Computed values

| compound | space group | functional | remark | energy of mixing from AlN and ScN in the P42/mnm structure [meV/atom] |
|---|---|---|---|---|
| ordered Sc<sub>0.25</sub>Al<sub>0.75</sub>N | Amm2, orthorhombic | DFT (PBEsol) | doubtful: the cell and its end members may not have kept one structure | 65.92 |